First-principles data

formula; symmetry; theory; remark; formation energy per atom [eV per atom]
trigonal ordered Ga0.875Al0.125Te0.25Se0.75; P3m1; DFT-r2SCAN; doubtful: it includes the strain energy of another functional's geometry; -0.63